Computed values

compound & system & method & remark & radius of the largest empty sphere between nuclei at 21% strain [Å] & greatest lateral slip between neighboring atoms at 21% applied strain [Å] \\
\hline
interstitial O at the Σ9 (114)[1-10] symmetric tilt grain boundary in bcc W & one O atom per 0.21 nm² of boundary, pulled along its normal at 0 K with the lateral lattice held, 34-site bicrystal 4.5 Å across at its narrowest with boundaries 13 Å apart, strain counted from the clean bicrystal's length & r²SCAN & not fully relaxed & 2.9 & 2.6 \\